First-principles data

pristine cobalt (0001) substrate, surface Co atom (bonded to 9 Co, and to W of the adsorbate; 0.1 Å below the adsorbate-free surface's top heavy atom) beside the adsorbed product of the step WF6 → WF5* + F*, areal coverage of 1.19 per square nanometer
functional: RPBE ΔSCF on r2SCAN+rVV10 geometries
remark: its lab check passed, but had no case like this; its calibration, in a metal, may not carry over; the product may have lower forms; about the mean of a spin-split line
core-level Co 2p3/2 binding energy (from the Fermi level, calibrated to one measured line): 778.60 eV